Simulation summary

A tin substitutional on gallium in a sheet of GaRhSe₃ (substitution level 1/4) was studied in HSE12s, where its theoretical gap between filled and empty levels equals 0.000 eV.
Within r2SCAN meta-GGA, a hafnium substitutional on niobium in tetragonal RhNb (P4/mmm) (substitution level 1/16) (remark: doubtful) is found to have a substitution energy of -0.69 eV.
A (1 0 0) slab of orthorhombic ordered Ta₀.₇₅Nb₀.₂₅P (Imm2) (4.9 Å thick layer) was studied in HSEsol, where its density of states within about 0.2 eV of the Fermi level equals 0.603 states/eV per atom.
A neutral Au vacancy in PdAu2Ag5 (Pbam) (32-atom cell, from the pure elements) was studied in HSE06 hybrid DFT (remark: doubtful: it includes the strain energy of another functional's geometry), where its defect formation energy equals 1.02 eV.
Within HSE06 hybrid DFT, monoclinic Y₄SiSeS₂ (P2/m) is found to have a density of states within about 0.4 eV of the Fermi level of 0.276 states/eV per atom.
Neutral oxygen at an interstitial site in orthorhombic Nb₂HfB₄ (Immm) (35-atom supercell) was studied in rMS-RPBEl, where its density of states within about 0.4 eV of the Fermi level equals 0.192 states/eV per atom.
monoclinic Cu₃Pt₂Co₂ (C2/m) was studied in GGA-PBEsol, where its density of states within about 0.2 eV of the Fermi level equals 0.994 states/eV per atom, its spin polarisation near the Fermi level equals -60.35 %, its shear modulus (Hill average) equals 76.14 GPa, its Young's modulus (Hill average) equals 203.5 GPa, its largest spin moment on one atom equals 1.690 μB and its Poisson's ratio (Hill average) equals 0.336.
A ruthenium substitutional on iron in trigonal Co₂Fe (P3̄m1) (substitution level 1/12) was studied in r2SCAN+rVV10, where its density of states within about 0.4 eV of the Fermi level equals 0.745 states/eV per atom, its spin polarisation near the Fermi level equals -63.30 %, its net spin moment of the cell equals 78.75 μB and its largest spin moment on one atom equals 3.023 μB.
Within PBEsol+DMFT, CuZnRhO4 (Imma) is found to have a largest lasting moment of a d shell in the paramagnet of 0.919 μB and a largest instantaneous moment of a d shell of 1.379 μB.
The (10-10) surface of ScHfP2 (R-3m) (10.6 Å film) was studied in r2SCAN meta-GGA, where its surface energy equals 2.12 J/m².
Sr2As (I4/mmm) was studied in HSE06 hybrid DFT, where its theoretical gap between filled and empty levels equals 0.126 eV.
The (010) surface of lithium azide (LiN3) (C2/m) (9.9 Å film) was studied in PBEsol+D3(BJ), where its electron affinity equals 1.83 eV.